| Compound | Symmetry | System | Method | Remark | Result |
|---|---|---|---|---|---|
| cubic indium(III) phosphide | F-43m, cubic | $\mathrm{Rh_{In}}$ center, charge +2, atom: P with 1 Rh at 2.27 Å and 3 In at 2.65 Å, 2.3 Å from the defect | PBEsol ΔSCF on r²SCAN geometries | such values missed their lab check, which had only other elements; one k-point can split like atoms by about 0.3 eV; less sure, as charge may have moved towards the hole | P 2p core-level binding energy shift from the defect-free crystal 0.80 eV |
| NiCl adsorbed on Ni/Si-terminated NiSi(111) precovered with 5.2 CH3 per nm² | - | 1.16 nm² cell | RPBE//rev-vdW-DF2 | the same calculation in rev-vdW-DF2 missed its lab check on clean surfaces | formation energy, ΔE$_{form}$, using solid Ni, HCl gas and H$_{2}$ gas as references -0.59 eV; weakening of adsorption relative to the clean surface (positive if weaker) 1.02 eV |
| reactant complex of the gas-phase oxidative addition Rh(Me-amd)(CO)2 + SiH2Cl2 → Rh(Me-amd)(SiH2Cl)Cl(CO)2 | - | singlet; Me-amd: N,N'-dimethylacetamidinate | ωB97X-D3(BJ) | - | relative entropy at 298 K and 1 bar (vs. separated reactants) -167.6 J/(mol K); Hirshfeld group charge Q of the atoms originating from the first reactant 0.12 e |
| hydroxylated α-cristobalite SiO$_{2}$(101) with 4.9 single silanols per nm² | - | reaction O-Ta(NMe2)4* + OH → O-Ta(NMe2)3(OH)* + NMe2 (ligand's substitution by a radical; following O-H* + Ta(NMe2)5 → O-Ta(NMe2)4* + HNMe2; the grafted Ta is bonded to one O of the surface), 1.63 nm² surface cell | r²SCAN+rVV10 | an electron probably moves on adsorption; the surface has already gained unpaired spins | ZPE contribution to the adsorption energy of the precursor state before reaction 0.15 eV |
| silicon-rich a-SiN:H ([H] = 13 at.%, cell composition Si$_{52}$N$_{56}$H$_{16}$) | - | reaction Si-H + HCl → Si-Cl + H2 of one molecule with one Si-H bond, representative 1.48 Å bond, attacked Si with 1 H, 2 N and 1 Si neighbours, leaving H with 1 Si neighbours | transition-state theory on r²SCAN+rVV10 | not checked against measurements; the glass is a bond-switching model; the highest of 2 saddles; a higher saddle may lie on the way; no tunnelling or back reaction | log₁₀ A (pre-exponential factor A in s⁻¹, with zero-point correction, 900 °C) 13.8 |
| alpha-quartz germanium oxide | - | $\mathrm{Va_{Ge}}$ center, total magnetic moment 1 μB for q = -1 and 0 μB for q = -2, metastable configuration at q = -1 | r2SCAN | one charge is never the lowest (negative U); such energies were too low in their lab check | E$_{em}$^vert (e⁻ capture, initial q = -1) 0.21 eV; vertical excitation energy from the VBM to the defect level, initial charge state -1 4.01 eV |
| amorphous phase of In-Ga-Zn-O with 1:1:2 cation stoichiometry | - | O atom (bonded to 1 In, 1 Ga and 1 Zn; 3.42 Å from the defect) at an O vacancy holding two H (charge +2; as one H on metal and a hydroxyl; the missing O was bonded to 1 Ga and 2 Zn; nearest metals Ga at 1.9 Å, Zn at 2.0 Å, Zn at 2.5 Å, Ga at 3.3 Å and Zn at 3.4 Å) | HSE06 on r²SCAN geometries | such values missed their lab check; a learned potential made the glass | ¹⁷O quadrupolar coupling constant C_Q 3.88 MHz |
| MFM capacitor at V = 0 (film: Pca21 ZrO$_{2}$ (001), both electrodes: TiN (111) with Ti termination) | - | 8 cation planes thick, rock-salt TiN strained to fit the film, abrupt single-domain model, polarization counted from cubic fluorite, with 1/2 F added for each outermost cation at its top interface, polarized away from the top interface | r²SCAN+rVV10 | not checked against measurements; a band edge is near the Fermi level in r2SCAN+rVV10, so carriers may spill into the film | electric field across the film thickness (negative when opposing the polarisation) -2.9 MV/cm |
| stibnite Sb2S3 | Pnma | Zr on Sb's site, on the 4c site with 5 S neighbours at a mean 2.70 Å | HSE06 | - | nearest-neighbour distance d$_{NN}$ of Zr (neighbour: S), charge +1 2.59 Å; Δr(Zr) from the lattice site, q = +1 0.33 Å; nearest-neighbour distance d$_{NN}$ of Zr (neighbour: S), charge -1 2.59 Å; Δr(Zr) from the lattice site, q = -1 0.34 Å |
| amorphous phase of In-Ga-Zn-O with 5:1:6 cation stoichiometry | - | H atom (neighbours Zn at 1.63 Å (which has 3 O), Zn at 1.86 Å (5 O), In at 2.01 Å (5 O), Zn at 2.16 Å (4 O); nearest O at 2.38 and 2.41 Å) at interstitial H (charge -1; as H on metal; nearest metals Zn at 1.6 Å, Zn at 1.9 Å, In at 2.0 Å, Zn at 2.2 Å and In at 3.4 Å) | r2SCAN | such values missed their lab check, which had only other elements; a learned potential made the glass; usually not the lowest form at this charge | ²H quadrupolar coupling constant (C_Q) 0.038 MHz; EFG asymmetry parameter η 0.54 |
| monoclinic gallia | - | $\mathrm{Ce_{Ga}}$ center, octahedral Ga site, +1 charge state, free-carrier scattering neglected, defect concentration 1×10²⁰ cm⁻³, directionally averaged | r²SCAN + T-matrix and Boltzmann transport | this method missed its lab check on dopants that give free carriers; the defect's scattering is probably a little low | thermal conductivity (lattice part, 200 K) 18.9 W/m·K; thermal conductivity (lattice part, 400 K) 10.1 W/m·K; thermal conductivity (lattice part, 600 K) 7.07 W/m·K |
| tetragonal barium titanium oxide | P4mm, tetragonal | $\mathrm{Pd_{Ba}}$ center | r²SCAN with HSE06 band edges | the perfect host is probably unstable at 0 K; less sure for a partly filled d or f shell; a charge may not be stable; the host's gap is unsure | (0/-) thermodynamic transition level above the valence band edge 2.69 eV; (0/-) thermodynamic transition level below the conduction band edge 0.62 eV; (-/2-) thermodynamic transition level above the valence band edge 2.83 eV; (-/2-) thermodynamic transition level below the conduction band edge 0.48 eV |
| (111) surface of TiN with a full NH overlayer where the next nitrogen layer would lie | - | O atom (in CO2; bonded to C, and to 3 Ti of the surface) of reacted CO2 (turned into CHNO2 (with NH from the slab, on Ti)), adsorption density 1.08 nm⁻² | RPBE ΔSCF on r²SCAN+rVV10 geometries | not checked against measurements; an idealized termination; other products may be lower | O 1s BE shift (after adding the work function of the surface without adsorbates, reference: O attached to C in CO$_{2}$ vapor) -7.41 eV |
| dititanium nitride | P4$_{2}$/mnm, tetragonal | helium hopping between interstitial positions, along the fastest direction [001], He pressure of 1 bar, assuming a dilute solution and no compound formation | RPBE + harmonic transition-state theory on rescaled r²SCAN geometries and vibrations | not checked against measurements; in at least one functional the barrier is too small to resolve; rough, as the barrier is comparable to kT | log₁₀[Φ/(atoms m⁻¹ s⁻¹)] at 100 °C -28.6; log₁₀[Φ/(atoms m⁻¹ s⁻¹)] at 400 °C -8.6; log₁₀[Φ/(atoms m⁻¹ s⁻¹)] at 800 °C 0.6 |
| rock-salt GaN co-doped with 25 at.% Ca and 25 at.% Ge (cation basis) | - | stress-free, Ga$_{24}$Ca$_{12}$Ge$_{12}$N$_{48}$ SQS supercell, one configuration | LDA | not checked against measurements | cell parameter a 4.400 Å |
| LaF$_{3}$ (0001) surface | - | ligand transfer F* + GaCl3 → Cl* + GaFCl2, which hands Cl to a top La atom (originally bonded to 9 F), 1.33 nm² surface cell | r²SCAN+rVV10 | not checked against measurements | adsorption energy before reaction (negative if bound) -1.76 eV; energy change of reaction, separated reactants to products after desorption 0.20 eV; reaction energy to the adsorbed products, referenced to the separated reactants, excluding desorption -0.98 eV; E$_{des}$(product) 1.18 eV |
| clean W(110) | - | ordered monolayer of the phosphonic acid C11H26NO3P (R-PO(OH)2 → RPO3H* + ½ H2, R = 11-aminoundecyl), molecules packed at 4.04 per nm², 2 to a cell | rev-vdW-DF2 | this kind of calculation missed its lab check; such changes were mostly too negative; its size may be too small, as electrons can leak through the layer | work-function modification Δϕ due to the coating -3.55 eV |
| an extra Bi atom in amorphous Ti47N33O20 | - | relaxed from the largest voids, mean over sites | r2SCAN | not checked against measurements; a learned potential made the glass | dissolution energy relative to bulk Bi 1.95 eV |
| ferroelectric orthorhombic hafnium dioxide | - | $\mathrm{Sr_{Hf}}$–$\mathrm{Sr_{Hf}}$ center, charge -1, spin 1/2, about C1 symmetry, nucleus: Hf with 7 O at 2.01 to 2.29 Å, 2.09 Å from the atom with the most spin | r²SCAN on HSE06 geometries | the electron may be partly the host's own; the isotropic part lacks core polarization | ¹⁷⁷Hf Fermi contact hyperfine interaction -21.6 MHz; axial part (A∥ − A$_{iso}$)/2 of the ¹⁷⁷Hf hyperfine tensor -0.82 MHz |
| zinc-blende ZnS | - | $\mathrm{P_{Zn}}$ center | G0W0@r²SCAN + r²SCAN relaxation energies | an unsure finite-size correction; the host's gap may be too narrow; not converged with the cell's size; not checked against measurements | (3+/+) thermodynamic transition level above the valence band edge 1.06 eV |
| carbon vacancy close to the interface between an Al$_{2}$O$_{3}$ overlayer and 4H-SiC(0001) | - | site bound to 4 Si in 4H-SiC, 1.4 Å from interface 1, where its (0001) silicon face meets Al$_{2}$O$_{3}$ | HSE06 | one site in one model; a metastable level; this method missed its lab check | Fermi level above the amorphous Al$_{2}$O$_{3}$ VBM at which charge states -1 and -2 have equal formation energy 4.31 eV; separation between the amorphous Al$_{2}$O$_{3}$ conduction-band edge and the -1/-2 trap level, E$_{C}$ − E$_{t}$ 1.13 eV |
| Hf(HF)NF2 adsorbed on the Hf/N-terminated HfN(100) surface | - | - | RPBE//rev-vdW-DF2 | the same calculation in rev-vdW-DF2 missed its lab check | ΔE$_{form}$ (ref. Hf(s), HF(g), NH$_{3}$(g), H$_{2}$(g)) -4.69 eV |
| interstitial Y in amorphous ZrO$_{2}$ | - | E$_{F}$ − E$_{VBM}$ = E$_{g}$/2 | DD-PBE0 on r²SCAN geometries | not checked against measurements; a learned potential made the glass | energetically favoured charge state 3 e |
| non-crystalline As$_{2}$Se$_{3}$ | - | one H2O molecule, at the bottleneck of one simulation cell, centered 2.43 Å from the nearest atom of the unperturbed glass, shortest guest–host contact H···Se 2.66 Å | PBE0-D3(BJ) on r²SCAN+rVV10 geometries | not checked against measurements; a learned potential made the glass; a lower path may be missing | E$_{TS}$ − E$_{gas}$ for permeation (TS: highest point of the easiest path through the glass, gas: free-gas reference state) 0.09 eV; activation energy for diffusion, from the most stable site to the top of the easiest path through the glass 0.70 eV |